| Compound | System | Theory | Average Li–N bond length over 4 bonds to the defect Li [Å] |
|---|---|---|---|
| wurtzite gallium mononitride | point defect Li_Ga, -2 charge state, C_3v configuration | HSE06 at r2SCAN's lattice | 2.035 |